Computed values

[DFT (r2SCAN)] Cs2 Se4 Sn2 Sr1 (space group C2/m): mean distance from Sn to its 3 nearest neighbours = 2.747 Å